amorphous SiO₂ with 4.1 OH per 100 Å² of surface, reaction Ru(tmm)(CO)3 → Ru(tmm)(CO)2* + CO (Ru(tmm)(CO)3 = tricarbonyl(trimethylenemethane)ruthenium) at a full inhibitor layer of (3-aminopropyl)triethoxysilane (bound by APTES + H* → SiC7H18NO2* + C2H6O; 1.4 per nm²), 1.45 nm² cell, gas at 10 Pa; transition-state theory on r²SCAN+rVV10 (remark: not checked against measurements; from a constrained structure, not a true saddle; one patch of a glass that a learned potential made; the slab has a lower form; with estimated vibrations); log10(A / s⁻¹) for the reaction from the adsorbed state at 250 °C 11.9; log10 of the forward rate constant from the adsorbed state (s⁻¹) at 250 °C -9.3
W-substituted orthorhombic Pca2_1 Hf₀.₅Zr₀.₅O₂ (W on 6.25% of cation sites) compensated by vacancies on 3.12% of cation sites, stress-free, one quasi-random Zr15Hf14W2O64 cell, uniform polarization reversal through the tetragonal structure; r²SCAN+rVV10 (remark: the tetragonal structure is distorted); volume per cation site at the transition state 33.47 Å³; calculated band gap (at the transition state) 3.13 eV
IGZO (InGaZnO₄) [P2/m, no. 10], W-on-Ga substitution, with its cations ordered, net spin 0 μB at charge +3 and 1 μB at charge +2; HISS (remark: this method missed its lab check); ε(2+/3+) − Ev 2.58 eV; Ec − ε(2+/3+) 1.46 eV
CaMgSi₂O₆ (amorphous), reaction Si-O + H2O → Si-OH + H-O of one molecule with one Si-O bond, at one 1.59 Å bond picked as typical, with the attacked Si bonded to 4 O, and the leaving O to 1 Si and 2 Ca at angles of 129° and 130° to the bond; PBE0-D3(BJ) on r²SCAN+rVV10 geometries (remark: a learned potential made the glass; the attacked bond doesn't fully break); calculated Γ-point electronic gap of the cell in the reaction's final state 6.66 eV
Mo(C6H6)(NH3) adsorbed on Mo/N-terminated β-Mo2N(001); rev-vdW-DF2 (remark: this method missed its lab check; close to its periodic image, so may depend on the cell's size; some starts fell apart, so it may be short-lived); formation energy referenced to solid Mo and gas-phase CH₄, NH₃ and H₂ 4.81 eV
bare TiN(100), ordered monolayer of the alkyne C10H18 (R-C≡CH → RCC* + ½ H2, R = octyl); optB88-vdW on rev-vdW-DF2 geometries (remark: not checked against measurements; a small difference, which magnifies errors); differential reaction energy per molecule from 3.20 to 3.74 molecules/nm² (negative = favorable) -1.5 eV; differential reaction energy per molecule from 3.74 to 4.48 molecules/nm² (negative = favorable) -1.4 eV
Al(CH₃)I₂(ads) → AlI₂(ads) + CH₃(ads) on mixed-terminated (Al/Sc) Al₃Sc(111); rev-vdW-DF2; d(Al–C) at the transition state for the bond being cleaved 2.50 Å; imaginary frequency of the transition state (magnitude, rigid slab) 162 cm-1; q_Bader(ads) at the TS -1.29 e; E_ZPE(TS) − E_ZPE(IS) -0.03 eV
Si-Si scission by HF(aq) (Si model cluster: SiH(OH)₂-SiH₃), 3 further explicit waters, etchant at 1 mol/L, associative path; ωB97M-V/C-PCM//B3LYP-D4 (remark: this method missed its lab check); Gibbs free energy barrier at 25 °C (largest rise from the reactants or any preceding minimum) 75.6 kJ mol⁻¹; log10 of the Eyring rate constant per bond (s⁻¹) at 25 °C and 1 M etchant -0.5
monoclinic HfO2 [P21/c], N on O's site, charge 0, spin 1/2, on the O site with 3 Hf at a mean 2.08 Å, about C1 symmetry, nucleus: Hf with 6 O at 2.04 to 2.23 Å and 1 N at 2.10 Å, 2.1 Å from the atom with the most spin; PBEsol on HSE06 geometries (remark: this charge is never the stable one; the isotropic part lacks core polarization); isotropic hyperfine coupling constant of ¹⁷⁷Hf -20.7 MHz; dipolar ¹⁷⁷Hf hyperfine coupling constant T (A∥ = a_iso + 2T) 0.67 MHz
diamond-cubic germanium [Fd-3m, no. 227], complex of the F interstitial and a substitutional B dopant, in its lowest form at each charge; DD-r²SCAN; V_rel (q = 0) -2.3 Å³; strain derivative of the formation energy in charge state 0 under tensile biaxial strain in the (001) plane 14 meV/%; lowest slope of formation energy vs. tensile strain among defect orientations, uniaxial stress along [110], charge 0 -39 meV/%; rate of change of the formation energy with uniaxial-stress tensile strain along [110], q = 0, highest value over orientations 52 meV/%
Cu diffusion along the (10-13)[1-210] symmetric tilt grain boundary in hcp Ru; RPBE (remark: the same calculation in r2SCAN missed its lab check); sum of migration energy along [1-210] and any defect formation energy 2.90 eV; sum of migration energy along [30-3-2] and any defect formation energy 4.56 eV; minimum activation energy over directions, referenced to bulk diffusion -1.53 eV; segregation-corrected activation energy difference, Qgb + E_seg − Q_bulk (easiest direction) -2.09 eV
the second intermediate in the aqueous cleavage of the W-O bond of WO2(OH)-OWO2OH (a cluster model of WO3) by F⁻, 3 further explicit waters, etchant at 1 mol/L, a path on which the metal first binds the new group; at this point: with the bond whole and a new group other than water on the metal; ωB97M-V/SMD//B3LYP-D4; Wiberg index of the scissile W–O bond to the leaving group 0.20; IAO charge on the central W atom 2.09 e; IAO charge on the leaving O -0.83 e; Wiberg bond index of the newly formed W–F bond 0.56
beta-silicon nitride [P6₃/m, no. 176], complex of the O interstitial and the H interstitial, charge +1, C1 symmetry, local vibrational mode: the 2nd highest of 2, a bend or wag of H across its bond to O; DFT (r2SCAN); mode frequency (harmonic) 1361 cm-1; ω_harm (¹⁶O→¹⁸O at defect O) 1356 cm-1; harmonic wavenumber after ¹⁴N → ¹⁵N isotope substitution at an N site 1.49 Å from the defect O atom 1359 cm-1
two-atom system of uncharged Kr and Bi in free space, lowest electronic state found, relative to the separate atoms; scalar-relativistic MP2 (remark: not checked against measurements; lacks spin-orbit coupling, which matters here); interaction energy ΔE_int at 1.8 Å 15.27 eV; interaction energy ΔE_int at 2 Å 7.974 eV; interaction energy ΔE_int at 2.2 Å 4.434 eV; interaction energy ΔE_int at 2.4 Å 2.758 eV; interaction energy ΔE_int at 2.6 Å 1.852 eV; interaction energy ΔE_int at 2.8 Å 1.033 eV
3C-SiC [F-43m], B migration by the vacancy mechanism, path: the lowest for long-range travel, on C's site, paired with a vacancy of C, charge +1; DFT (PBEsol) (remark: not checked against measurements); lowest principal value of the elastic dipole difference, saddle point minus orientation-averaged ground state (positive = expansive) -10.0 eV; intermediate principal component of the activation elastic dipole, saddle point minus orientation-averaged ground state (positive if it expands the crystal) -5.1 eV; max. principal value of the migration dipole tensor, transition state minus orientational average of the ground state (> 0 for expansion) 26.1 eV
elementary step C₂H₆* + * → C₂H₅* + H* on RuAl(100) with Al termination; RPBE//rev-vdW-DF2 (remark: not checked against measurements); reaction energy relative to isolated adsorbed species, without coadsorbate interactions 0.20 eV